Computed values

gas-phase dissociation CuCl(CNMe) → CuCl + CNMe, CNMe: methyl isocyanide; PBE0-D3(BJ)//ωB97X-D3(BJ) (remark: not checked against measurements); D_0 2.31 eV
low-density a-InGaZnO4 model with ρ = 5.53 g·cm⁻³, In atom (neighbours O at 2.08, 2.09, 2.23, 2.23 and 2.25 Å; nearest metal Zn at 3.08 Å; 2.18 Å from the defect) at an O vacancy (charge +1; the missing O was bonded to 1 In and 2 Ga; nearest metals Ga at 1.7 Å, In at 2.2 Å, Ga at 2.5 Å, Zn at 3.0 Å and Ga at 3.5 Å); HSE06 on r2SCAN geometries (remark: a learned potential made the glass; it may ionize in a larger cell; this form is never the stable one in HSE06); s contribution to the local spin moment in the PAW sphere 0.025 electrons; p-projected spin density integrated over the atomic PAW sphere 0.019 electrons; net spin of d character in the atom's projector augmented-wave sphere 0.009 electrons
OH-terminated amorphous HfO2 (6.7 OH nm⁻²), reaction O-H* + Ru(tmm)(CO)3 → O-Ru(CO)3(tmm·H)* (Ru(tmm)(CO)3 = tricarbonyl(trimethylenemethane)ruthenium) at a full inhibitor layer of acetylacetone (enol) (bound by Hacac + OH* → C5H7O2* + H2O; 3.3 per nm²), 1.19 nm² cell, gas at 10 Pa; transition-state theory on rev-vdW-DF2//r2SCAN+rVV10 (remark: not checked against measurements; a higher saddle may lie on the way; a surface atom is drawn up, over an unknown barrier; an unconfirmed saddle; one patch of a glass that a learned potential made; the product can fall back, so it assumes a further step that takes 1 s; with estimated vibrations); log₁₀ of the net reaction rate per surface site (s⁻¹) at 150 °C, side reactions ignored -37.4; log₁₀ of the net reaction rate per surface site (s⁻¹) at 250 °C, side reactions ignored -33.0; log₁₀ of the net reaction rate per surface site (s⁻¹) at 350 °C, side reactions ignored -30.0
Al2Ca (space group Fd-3m), antisite disorder, long-range order parameter 0.01, where 1 is ordered and 0 random, atoms at rest, averaged over directions; r2SCAN + Kubo-Greenwood on PBEsol geometries (remark: not checked against measurements; the lattice partly rebuilt itself on relaxing; a cell changed shape, which a film might not allow); residual resistivity ρ0 172 μΩ cm
neutral loss of CO on electron ionization of gaseous Ni(C2H4)(CO)2 (products: Ni(C2H4)(CO)⁺ + CO + 2 e⁻); B2GP-PLYP-D3(BJ)//ωB97X-D3(BJ) (remark: not checked against measurements; the double hybrid and the other functionals disagree); 0 K thermochemical threshold energy 10.25 eV
N in place of one Ru atom 0.7 Å below the Ru(10-10) surface, N relaxes off the site; rev-vdW-DF2 (remark: metastable, as the impurity lies lower away from the site); vertical offset of N above the highest atoms of the clean substrate 0.44 angstrom; off-site relaxation distance of nitrogen 1.70 angstrom; distance from the nitrogen atom to its nearest ruthenium neighbor 1.95 angstrom; Bader charge of the nitrogen atom -0.84 e; largest atomic displacement in the host lattice 0.27 angstrom
free pair of neutral lithium and tantalum atoms, lowest electronic state found, relative to the separate atoms; scalar-relativistic LDA (remark: not checked against measurements); E_int at R = 0.4 Å 685.1 eV; E_int at R = 0.45 Å 490.7 eV; E_int at R = 0.5 Å 357.9 eV; E_int at R = 0.6 Å 200.6 eV
the gas-phase dissociative ionization e⁻ + Rh(CO)(NO) → Rh(CO) + NO⁺ + 2 e⁻; CCSD(T)//ωB97X-D3(BJ) (remark: not checked against measurements; some of this molecule's thresholds have a large triples correction); 0 K thermochemical threshold energy 11.72 eV
indium-doped wurtzite GaN (33.3% of cation sites), (0001) film at -2% biaxial strain, one quasi-random Ga32In16N48 cell, uniform polarization reversal through the layered hexagonal structure; r2SCAN+rVV10 (remark: not checked against measurements); polarisation switching barrier 610.9 meV per formula unit; energy of the switched state relative to the initial state, with the dopant sites unchanged 0.2 meV per formula unit; Psp (half the switching charge along c) 132.6 μC/cm2
bare rutile SnO2(110), ordered monolayer of the thiol C4H10S (R-SH → RS* + H*, R = butyl, H* on a surface anion), 2.33 molecules per nm², 1 per cell; rev-vdW-DF2 (remark: this kind of calculation missed its lab check; sensitive to the slab's thickness); SAM thickness (uncoated surface's top atom to molecules' top atom, H atoms excluded) 3.1 angstrom
hydrogenated a-Si containing 10 atomic percent hydrogen (represented by H12Si108), reaction Si-Si + H2O → Si-OH + H-Si of one molecule with one Si-Si bond, at one 2.45 Å bond picked for a low transition state, with the attacked Si bonded to 1 H and 3 Si, and the leaving Si to 4 Si at angles of 109°, 119° and 122° to the bond; rev-vdW-DF2 on r2SCAN+rVV10 geometries (remark: the same calculation in r2SCAN+rVV10 missed its lab check on reaction energies; a learned potential made the glass; some cells of the glass have a lower form; includes a settling of the glass itself); reaction energy ΔE referenced to the isolated molecule and the bare glass, negative if favorable -1.71 eV
Si(100)-(2×1) with Cl-Si-Si-Cl dimers versus OH-terminated amorphous SiO2 (4.1 groups/nm²), initial uptake of Si2H6 with no inhibitor, precursor at 10 Pa; transition-state theory on rev-vdW-DF2//r2SCAN+rVV10 (no better than guessing on published processes) (remark: this method missed its lab check on sticking probabilities; first steps on ideal surfaces, not a film's selectivity; one patch of a glass that a learned potential made; the limits are for a further step that takes 1 s or no time; the slab has a lower form; this approach missed its lab check on selectivity; uptake on Cl-terminated Si is rough); lower bound on log10 of the ratio of the uptake rate on Cl-terminated Si to that on SiO2 at 400 °C -7.5; lower bound on log10 of the ratio of the uptake rate on Cl-terminated Si to that on SiO2 at 500 °C -6.4; lower bound on log10 of the ratio of the uptake rate on Cl-terminated Si to that on SiO2 at 600 °C -5.5; upper-bound log10 relative uptake rate on Cl-passivated Si with respect to SiO2 at 400 °C -1.5; upper-bound log10 relative uptake rate on Cl-passivated Si with respect to SiO2 at 500 °C -1.1; upper-bound log10 relative uptake rate on Cl-passivated Si with respect to SiO2 at 600 °C -0.9
gas-phase dissociation In(NMe2)3⁻ → In(NMe2)2⁻ + NMe2; ωB97M-V//ωB97X-D3(BJ) (remark: not checked against measurements); fragmentation energy at 0 K 1.17 eV
amorphous In-Ga-Zn oxide (In:Ga:Zn = 5:1:3), In atom (bonded to 6 O; 3.89 Å from the defect) at an O vacancy (charge +2; the missing O was bonded to 1 Ga and 2 Zn; nearest metals Zn at 2.4 Å, Zn at 2.5 Å, Ga at 2.7 Å, In at 2.9 Å and Ga at 3.4 Å); LAK on r2SCAN geometries (remark: such values missed their lab check, which had only other elements; a learned potential made the glass; the sign means little, as η is near 1); indium-115 quadrupolar coupling C_Q -130 MHz
F-substituted β-Si3N4(0001) (rearranged, initially clean, 5.3 N replaced per nm², 3 F per replaced N), reaction N(surface) + 3/2 F2(g) → 3 F(surface) + 1/2 N2(g), 1.50 nm² cell; HSE06//r2SCAN+rVV10 (remark: not checked against measurements; a rebuilt layer, which a real surface needn't reach; its edge-sharing tetrahedra may be unusually reactive); avg. reaction energy, zero to current coverage -12.98 eV
bare Cu(111) following bromine adsorption, 18.2 × 10¹⁴ cm⁻² Br added, removal of one surface atom as Cu(g), 0.66 nm² cell; rev-vdW-DF2//r2SCAN+rVV10 (remark: not checked against measurements; a rebuilt layer, which a real surface needn't reach; an upper bound); removal energy at the easiest site found, with any ligands taken from the surface 3.92 eV
an O vacancy with added H near the interface of Al2O3 on Si(001), 0.2 Å into the amorphous Al2O3 from interface 1, the upper (001) face of Si against Al2O3; r2SCAN (remark: one site in one model; its depth differs with its charge; not checked against measurements); binding energy Eb with respect to a free H atom (EF at the Si CBM, Eb > 0 if bound) 1.80 eV
Cu_n cluster (n = 6) on Si0.5Ge0.5(100)-(2×1) precovered with one H per dimerized surface atom, lowest heaped or upright form; r2SCAN+rVV10; minimum intra-cluster Cu-Cu bond length 2.32 angstrom; closest contact with a surface H atom 1.59 angstrom; Σq_Bader over the cluster atoms -0.06 e; net spin magnetisation of the cluster by Hirshfeld partitioning 0.0 Bohr magnetons; adhesion energy relative to the free cluster frozen in its supported geometry (positive = bound) 5.06 eV
bismuth cluster containing 4 atoms, supported on cobalt(0001), lowest flat-lying form; RPBE; minimum intra-cluster Bi-Bi bond length 3.23 angstrom; closest contact with a surface Co atom 2.62 angstrom; Σq_Bader over the cluster atoms 0.37 e; net spin magnetisation of the cluster by Hirshfeld partitioning 0.2 Bohr magnetons; adhesion energy relative to the free cluster frozen in its supported geometry (positive = bound) 7.09 eV
OH-covered Cu2O(100) (5.6 bridging OH per nm²), a model for native Cu oxide, reaction C2H5O* → C2H4 + OH* at a full inhibitor layer of ethanol (bound by EtOH + OH* → C2H5O* + H2O; 5.6 per nm²), 1.43 nm² cell; transition-state theory on optB88-vdW//r2SCAN+rVV10 (remark: r2SCAN+rVV10 missed its lab check on layers' densities and losses); log₁₀ of the net reaction rate per surface site (s⁻¹) at 150 °C, side reactions ignored -14.4; log₁₀ of the net reaction rate per surface site (s⁻¹) at 250 °C, side reactions ignored -9.0; log₁₀ of the net reaction rate per surface site (s⁻¹) at 350 °C, side reactions ignored -5.4; log₁₀ of the net reaction rate per surface site (s⁻¹) at 450 °C, side reactions ignored -2.8
aqueous cleavage of the Si-O bond of SiF3-OSi(CH3)3 (a cluster model of a silylated oxide or low-k film) by H3PO4, 3 further explicit waters, etchant at 1 mol/L, associative path; ωB97M-V/SMD//B3LYP-D4 (remark: this method missed its lab check); ΔEel(separated reactants → reactant complex) -33.8 kJ/mol; ΔE_elec of TS1 (Si-O formation) vs. separated reactants -31.1 kJ/mol; electronic energy change from the separated reactants to the first intermediate (adduct) -45.2 kJ/mol; electronic energy change from the separated reactants to the second transition state, in which a new Si–O bond is formed -30.1 kJ/mol; Eel(INT2, adduct) − Eel(separated reactants) -51.8 kJ/mol; ΔE(TS3, H transfer) relative to isolated reactants -50.3 kJ/mol
perovskite SnCaO3; HSE06 on r2SCAN+rVV10 geometries; theoretical band gap 4.28 eV [measured: optical gap 4.44 eV (perovskite)]
amorphous ternary oxide containing indium and zinc in a mole ratio of 2 to 1, Zn atom (bonded to 4 O; 3.49 Å from the defect) at an O vacancy holding two H (charge +2; as one H on metal and a hydroxyl; the missing O was bonded to 2 In and 2 Zn; nearest metals In at 2.0 Å, Zn at 2.1 Å, In at 2.7 Å, Zn at 3.3 Å and Zn at 3.4 Å); LAK on r2SCAN geometries (remark: such values missed their lab check; a learned potential made the glass); C_Q (e²qQ/h) of ⁶⁷Zn -24.4 MHz
AlRh (space group Pm-3m), bound O–vacancy pair, with the vacancy on the Rh site,, O next to 4 Al and 1 Rh; r2SCAN (remark: not checked against measurements); interstitial O–vacancy binding energy without zero-point correction (positive = attractive) 2.38 eV; ZPE-corrected binding energy of interstitial oxygen to the vacancy (positive for attraction) 2.39 eV
amorphous multicomponent oxide with In, Ga and Zn cations in a mole ratio of 3:1:1, Zn atom (bonded to 4 O; 2.66 Å from the defect) at an O vacancy (charge +2; the missing O was bonded to 1 In and 2 Ga; nearest metals Ga at 2.0 Å, In at 2.1 Å, Ga at 2.3 Å, Zn at 2.7 Å and In at 3.4 Å); LAK on r2SCAN geometries (remark: such values missed their lab check; a learned potential made the glass); C_Q (e²qQ/h) of ⁶⁷Zn -15.2 MHz
an O vacancy with added F near the interface of amorphous HfO2 on amorphous InGaZn4O7, 0.2 Å into the amorphous HfO2 from interface 1; r2SCAN (remark: one site in one model; the defect moves or rebonds away from this site; a lower structure may be missing; not checked against measurements); fluorine binding energy (positive when bound, relative to the free atom) for EF at the top of the valence band of amorphous InGaZn4O7 1.93 eV; detachment energy of fluorine as a free atom when the Fermi level lies at midgap of amorphous InGaZn4O7 2.59 eV; E_bind of F (isolated-atom reference, positive = stable against loss of the atom), EF at the amorphous InGaZn4O7 CBM 3.25 eV
gas-phase reaction Hf(N(CH3)2)3Cp + Si(NH2)4 → Hf(NHSi(NH2)3)(N(CH3)2)3 + CpH, second reactant: a molecular model of an amino group; surface modeled: silicon nitride; ωB97X-D3(BJ) (remark: the new group bends back onto the metal, which a surface may not allow); Hf–N internuclear separation for the new bond in the first-listed product 2.11 angstrom; BO_Mayer(Hf–N) of the new bond in product 1 0.91; Hirshfeld partial charge on the Hf atom of the first product 0.68 e
SiC (polytype 3C, space group F-43m, dopant Ga, C-site dopant occupancy 6.25%, concentration 3.0×10²¹ cm⁻³), periodic array of neutral dopants, at the undoped r2SCAN lattice, no spin-orbit coupling; TASK on r2SCAN geometries (remark: not checked against measurements; its carriers are neither clearly free nor bound; the conduction band edge is ill-defined); majority-spin energy shift due to doping of the lowest-lying state of the split conduction band bottom -0.369 eV; majority-spin spectral weight of the lowest CBM sublevel 30 %; shift of the second-lowest majority-spin component of the split CBM relative to the undoped CBM 0.256 eV; spectral weight of the second-lowest level into which the conduction band edge splits (majority spin) 65 %
stack of bottom (110) BCC W, 7 monolayers of (0001) HCP Ti and top (110) BCC W, listed from the bottom up, matched at 15:14:15 surface cells, strained by up to 1.3%, close-packed rows parallel; PBEsol + Landauer transport (remark: the same calculation in r2SCAN missed its lab check on sharp joins of pure metals; an idealized interface); Sharvin-corrected specific resistance 4.36 fΩ m²; mean electron reflection probability 79.5 %; Landauer conductance per unit area 0.1825 ×10¹⁵ S/m²
S substituting for Ni at the (111) twin boundary in MnP-type NiSi, one solute atom per 1.14 nm²; PBEsol (remark: not checked against measurements; the cut leaves faces that lie above the crystal's plain ones); ΔW_sep per solute atom (Rice-Wang), as-cleaved solute site, negative for embrittlement -2.47 eV
3C-SiC, point defect Be_{C}, charge +4, Be relaxed off the site, like an interstitial beside a vacancy, no free-carrier scattering; HSE06 (partly with r2SCAN force constants) + T-matrix and Boltzmann transport (remark: the same calculation in r2SCAN missed its lab check on dopants that give free carriers; the defect's scattering is probably a little low; may not be converged in the phonon mesh; from a small supercell, whose images affect the defect strongly); defect density threshold for 10% suppression of κph at T = 300 K 3.3e+18 per cm³; defect density threshold for 50% suppression of κph at T = 300 K 6.2e+19 per cm³
an isolated pair of neutral La and Tl atoms, lowest electronic state found, relative to the separate atoms; scalar-relativistic CCSD(T) (remark: not checked against measurements); E_int at R = 0.45 Å 6685.4 eV; E_int at R = 0.5 Å 4856.1 eV; E_int at R = 0.6 Å 2687.5 eV; E_int at R = 0.8 Å 951.2 eV; E_int at R = 0.9 Å 594.3 eV; E_int at R = 1 Å 375.9 eV